Computed values

When the complex formed by a vanadium-for-Si substitution and a Mg-for-Si substitution in 4H-SiC (4H polytype, charge +1, spin 1, on the hexagonal site of Si and the quasi-cubic site of Si, about Cs symmetry, nucleus: Mg with 4 C at 2.09 to 2.16 Å, part of the defect, 2.12 Å from the atom with the most spin) is calculated with DD-PBE0 on HSE06 geometries (remark: the isotropic part lacks core polarization), the A_iso(²⁵Mg) is 8.50 MHz and the anisotropic ²⁵Mg hyperfine coupling constant b (A∥ = a + 2b) is 1.60 MHz.

When Re_{Mg} in B1 MgO (charge +2, spin 3/2, about Oh symmetry, nucleus: Mg with 6 O at 2.05 to 2.15 Å, 3.04 Å from the atom with the most spin, mean of 12 alike) is calculated with r²SCAN on HSE06 geometries (remark: the isotropic part lacks core polarization), the A_iso(²⁵Mg) is -0.59 MHz and the anisotropic ²⁵Mg hyperfine coupling constant b (A∥ = a + 2b) is -0.15 MHz.